First-principles data

crystal  system  method  d(Ge–O_carboxyl) [Å]  shortest Ge–O(hydroxide) distance [Å]  greatest germanium–oxygen distance to coordinated OH⁻ [Å]
aqueous [Ge(C2H3O2)(OH)5]²⁻ ion  octahedral, singlet, ligand bound by 1 carboxyl O; ligand, in any protonation state: acetate  B3LYP-D4/C-PCM with no outer waters  2.187  1.880  1.900